DFT results

* Ag$_4$GeO$_5$ in #79: r2SCAN shortest Ge–O bond length 1.82 Å, shortest Ag–O bond length 2.20 Å
* Ru2NbSi in P4/mmm, 99Ru Mössbauer spectrum: r2SCAN Ru isomer shift relative to Ru metal -0.23 mm/s, Ru Mössbauer quadrupole coupling constant e²qQ -0.07 mm/s, EFG tensor eigenvalue V$_{zz}$ for Ru -0.92 ×10²¹ V/m², EFG asymmetry (Ru) 0.00
* Ti3Ag4 in I4/mmm: r2SCAN ΔE$_f$ 0.01 eV per atom
* La4CoO8 in C2/c: r2SCAN+U V/N 14.0 A^3/atom
* Fe$_3$Sb in #225: r2SCAN d ln μ/d ln V of the magnetic moment μ 0.97, bulk modulus 135 GPa
* Na3Tl3MnBr8 in R-3m: r2SCAN+U+rVV10 shortest Mn–Br bond length 2.73 Å, shortest Na–Br bond length 2.93 Å, shortest Tl–Br bond length 3.28 Å
* Pb$_2$OICl in #67: r2SCAN+rVV10 ΔE$_f$ -1.21 eV per atom
* ZrSnSe4 in Cmc21: r2SCAN+rVV10 electron effective mass parallel to the layers 0.52 m_e, m$_e$* (DOS) 1.2 m_e, effective conduction band density of states (300 K) 3.2e+19 per cm³, splitting between the lowest and second-lowest conduction bands 0.00 eV, hole effective mass 0.49 m_e, in-plane effective mass of holes 0.39 m_e